First-principles data

crystal & space group & case & method & remark & isotropic ⁶⁹Ga hyperfine coupling a [MHz] & axial ⁶⁹Ga hyperfine coupling b (A∥ = a + 2b) [MHz] \\
\hline
monoclinic gallium(III) oxide & - & Se-for-O substitution (SeO), charge +1, spin 1/2, on the O site with 3 Ga at a mean 1.91 Å, about C1 symmetry, nucleus: Ga with 4 O at 1.82 to 1.88 Å, 2.99 Å from the atom with the most spin & HSE & this charge is never the stable one; the isotropic part lacks core polarization & -34.2 & -0.81 \\
wurtzite gallium nitride & No. 186 & complex formed by a Mg-for-Ga substitution and a F interstitial defect (Mg(Ga)–F(i)), charge -1, spin 1/2, about Cs symmetry, nucleus: Ga with 4 N at 1.89 to 1.96 Å, 1.89 Å from the atom with the most spin & r2SCAN on HSE06 geometries & the isotropic part lacks core polarization; in a test radical the isotropic part was over 25% off the all-electron value & -102 & 2.61 \\